| compound | system | functional | remark | d(O–Si) [angstrom] | H···acceptor distance of the hydrogen bond accepted from O [angstrom] | H···acceptor distance of the hydrogen bond accepted from N [angstrom] |
|---|---|---|---|---|---|---|
| amorphous SiO2 with 4.1 OH groups/nm² | surface O atom (bonded to Si; accepting an H bond from N, accepting an H bond from O; 0.1 Å below the adsorbate-free surface's top heavy atom) beside reacted NEt3 (turned into C6H16N (with H from the slab, with no bond to the surface)), coverage = 0.69/nm2 | r2SCAN+rVV10 | one small patch, and a learned potential made the glass; the surface is metastable, as it has a lower form; other products may be lower | 1.57 | 1.46 | 1.58 |